Calculated properties

| compound | theory | remark | log10 of the forward rate constant in s⁻¹ (200 °C) | log10 of the forward rate constant in s⁻¹ (300 °C) | log10 of the forward rate constant in s⁻¹ (400 °C) | log10 of the backward rate constant in s⁻¹ (300 °C, per site at unit coverages) |
|---|---|---|---|---|---|---|
| the reaction Hf(NH)I2* → HfNI2* + H* on Hf/N-terminated HfN(100) | harmonic transition-state theory on RPBE//rev-vdW-DF2 | the program warned about an electronic state; the barrier may be too low, as DFT didn't follow the whole path | 3.0 | 4.7 | 5.9 | 3.4 |
| bond scission of adsorbed Ru(C2H4)F4 that gives RuF4* and C2H4* on the Al-terminated (100) surface of RuAl | harmonic transition-state theory on r2SCAN+rVV10//rev-vdW-DF2 | the same calculation in rev-vdW-DF2 missed its lab check on barriers; only an estimate, as no saddle converged | 2.7 | 4.9 | 6.4 | 9.4 |